Calculated properties

| Crystal | System | Method | Remark | σ of ε(+2/+1) − E_VBM over sites [eV] |
|---|---|---|---|---|
| amorphous In2O3 | interstitial Cu | HSE06 | this method failed its lab check; a learned potential made the glass; often metastable | 0.22 |